DFT results

Crystal	Case	Functional	Remark	Result
Mo(110), with half a layer of O in threefold hollows (2×1)	Ga atom (bonded to 3 C, and to O of the surface) of intact adsorbed GaMe3, coverage 0.89 per nm²	PBEsol ΔSCF on r2SCAN+rVV10 geometries	its lab check passed, but had no case like this; its calibration, in a metal, may not carry over; at best metastable, as a reacted form is lower	Fermi-referenced Ga 2p3/2 XPS binding energy calibrated to a single measured peak 1116.46 eV
clean In0.5Ga0.5As(110) surface	surface Ga atom (bonded to 3 As; 0.8 Å below the surface's top heavy atom; one of 3 alike)	PBEsol ΔSCF on r2SCAN+rVV10 geometries	its lab check passed, but had no case like this; the alloy is an ordered stand-in; its calibration, in a metal, may not carry over	Ga 2p3/2 ionization potential (IP, relative to vacuum, aligned to one experimental line) 1121.81 eV
bare β-Ga2O3(010)	surface Ga atom (bonded to 3 O, and to O of the adsorbate; 0.1 Å below the adsorbate-free surface's top heavy atom) beside reacted hexafluoroacetylacetone (enol) (split into C5HF6O2 (on Ga and O) and H (on O)), coverage 0.73 per nm²	PBEsol ΔSCF on r2SCAN+rVV10 geometries	its lab check passed, but had no case like this; the surface is metastable, as it has a lower form; its calibration, in a metal, may not carry over; other products may be lower	Ga 2p3/2 binding energy (referenced to the vacuum level of the adsorbate-free surface, calibrated to one measured line) 1123.25 eV
a-Al2O3 with F coverage of 7.2 nm⁻²	Ga atom (bonded to 3 C, and to O of the surface) of intact adsorbed GaMe3, surface coverage 0.90 nm⁻²	PBEsol ΔSCF on r2SCAN+rVV10 geometries	its lab check passed, but had no case like this; one small patch, and a learned potential made the glass; the surface is metastable, as it has a lower form; its calibration, in a metal, may not carry over; at best metastable, as a reacted form is lower; a bond of the surface opens	Ga 2p3/2 binding energy (referenced to the vacuum level of the adsorbate-free surface, calibrated to one measured line) 1123.87 eV
clean NiAl(110) surface	Ga atom (in C2H6Ga; bonded to 2 C, and to 2 Ni of the surface) of reacted GaMe3 (split into C2H6Ga (on Ni) and CH3 (on Al and Ni)), surface coverage 1.08 nm⁻²	r2SCAN ΔSCF on r2SCAN+rVV10 geometries	its lab check passed, but had no case like this; its calibration, in a metal, may not carry over; other products may be lower	Fermi-referenced Ga 2p3/2 XPS binding energy calibrated to a single measured peak 1116.15 eV
non-crystalline SiO2 carrying 4.1 OH per nm² of surface	Ga atom (in a molecule with no bond to the surface; bonded to 3 C) of intact adsorbed GaEt3, surface coverage 0.69 nm⁻²	r2SCAN ΔSCF on r2SCAN+rVV10 geometries	its lab check passed, but had no case like this; one small patch, and a learned potential made the glass; the surface is metastable, as it has a lower form; its calibration, in a metal, may not carry over	Ga 2p3/2 binding energy (referenced to the vacuum level of the adsorbate-free surface, calibrated to one measured line) 1121.33 eV
non-crystalline InGaZnO4 carrying 6.9 OH per nm² of surface	surface Ga atom (bonded to 3 O, and to C of the adsorbate; 1.1 Å below the adsorbate-free surface's top heavy atom) beside intact adsorbed CF2, surface coverage 0.86 nm⁻²	r2SCAN ΔSCF on r2SCAN+rVV10 geometries	its lab check passed, but had no case like this; one small patch, and a learned potential made the glass; the surface is metastable, as it has a lower form; its calibration, in a metal, may not carry over; a bond of the surface opens	Ga 2p3/2 binding energy (referenced to the vacuum level of the adsorbate-free surface, calibrated to one measured line) 1122.12 eV
clean GaN(10-10) surface	surface Ga atom (bonded to 3 N, and to In of the adsorbate; 0.1 Å above the adsorbate-free surface's top heavy atom) beside reacted InMe3 (split into CH3In (on Ga and N), CH3 (on N) and CH3 (on Ga)), surface coverage 1.01 nm⁻²	r2SCAN ΔSCF on r2SCAN+rVV10 geometries	its lab check passed, but had no case like this; its calibration, in a metal, may not carry over; other products may be lower	Ga 2p3/2 binding energy (referenced to the vacuum level of the adsorbate-free surface, calibrated to one measured line) 1121.80 eV
bare Si(100) in the p(2×2) buckled-dimer reconstruction	Ga atom (bonded to 3 C, and to Si of the surface) of intact adsorbed GaEt3, surface coverage 0.85 nm⁻²	PBEsol ΔSCF on r2SCAN+rVV10 geometries	its lab check passed, but had no case like this; its calibration, in a metal, may not carry over; at best metastable, as a reacted form is lower	Ga 2p3/2 binding energy (referenced to the vacuum level of the adsorbate-free surface, calibrated to one measured line) 1120.36 eV
clean GaAs(110) surface	surface Ga atom (bonded to 3 As, and to S of the adsorbate; 0.4 Å below the adsorbate-free surface's top heavy atom) beside intact adsorbed EtSH, surface coverage 0.74 nm⁻²	PBEsol ΔSCF on r2SCAN+rVV10 geometries	its lab check passed, but had no case like this; its calibration, in a metal, may not carry over	Ga 2p3/2 binding energy (referenced to the vacuum level of the adsorbate-free surface, calibrated to one measured line) 1121.74 eV
Ru(0001) slab with an ordered (2×2) overlayer of O adatoms in threefold hcp positions (¼ monolayer)	Ga atom (in C4H10Ga; bonded to 2 C, and to 3 Ru of the surface) of reacted GaEt3 (split into C4H10Ga (on Ru) and C2H5 (on Ru)), surface coverage 0.99 nm⁻²	r2SCAN ΔSCF on r2SCAN+rVV10 geometries	its lab check passed, but had no case like this; its calibration, in a metal, may not carry over; other products may be lower	Fermi-referenced Ga 2p3/2 XPS binding energy calibrated to a single measured peak 1115.92 eV
(0001)-oriented β-Si3N4 with surface concentrations of 6.0 × 10¹⁴ NH2/cm² and 6.0 × 10¹⁴ NH/cm²	Ga atom (in C2H6Ga; bonded to 2 C, and to N of the surface) of the adsorbed product of the step N-H* + GaMe3 → N-GaMe2* + CH4, surface coverage 0.67 nm⁻²	r2SCAN ΔSCF on r2SCAN+rVV10 geometries	its lab check passed, but had no case like this; its calibration, in a metal, may not carry over; the product may have lower forms	Ga 2p3/2 binding energy (referenced to the vacuum level of the adsorbate-free surface, calibrated to one measured line) 1121.62 eV
gaseous gallium tribromide (GaBr3)	Ga atom (bonded to 3 Br), single molecule in vacuum	r2SCAN ΔSCF on r2SCAN+rVV10 geometries	its lab check passed, but lacked some of these elements; its calibration, in a metal, may not carry over	Ga 2p3/2 ionization potential (IP, relative to vacuum, aligned to one experimental line) 1125.75 eV
(100)-oriented Si0.5Ge0.5 in the 2×1 dimer reconstruction with one chemisorbed H at every dimer atom	Ga atom (in C2H6Ga; bonded to 2 C, and to Ge of the surface) of reacted GaMe3 (split into C2H6Ga (on Ge) and CH3 (on Si)), surface coverage 0.82 nm⁻²	r2SCAN ΔSCF on r2SCAN+rVV10 geometries	its lab check passed, but had no case like this; one random arrangement of the alloy; its calibration, in a metal, may not carry over; other products may be lower	Ga 2p3/2 binding energy (referenced to the vacuum level of the adsorbate-free surface, calibrated to one measured line) 1122.03 eV
pristine iridium (111) substrate	Ga atom (bonded to 3 C) of intact adsorbed GaMe3, surface coverage 0.98 nm⁻²	PBEsol ΔSCF on r2SCAN+rVV10 geometries	its lab check passed, but had no case like this; its calibration, in a metal, may not carry over; at best metastable, as a reacted form is lower; a charge-transfer final state, so the main line may lie higher	Fermi-referenced Ga 2p3/2 XPS binding energy calibrated to a single measured peak 1116.97 eV
bare CoSi2(111), ending in a Si-Co-Si trilayer	Ga atom (in C4H10Ga; bonded to 2 C, and to Co and Si of the surface) of reacted GaEt3 (split into C4H10Ga (on Co and Si) and C2H5 (on Si)), coverage 0.91 per nm²	r2SCAN ΔSCF on r2SCAN+rVV10 geometries	its lab check passed, but had no case like this; its calibration, in a metal, may not carry over; other products may be lower	Fermi-referenced Ga 2p3/2 XPS binding energy calibrated to a single measured peak 1115.83 eV
bare Cu(111)	Ga atom (bonded to C, and to 3 Cu of the surface) of intact adsorbed GaMe, coverage 1.14 per nm²	r2SCAN ΔSCF on r2SCAN+rVV10 geometries	its lab check passed, but had no case like this; its calibration, in a metal, may not carry over	Fermi-referenced Ga 2p3/2 XPS binding energy calibrated to a single measured peak 1116.54 eV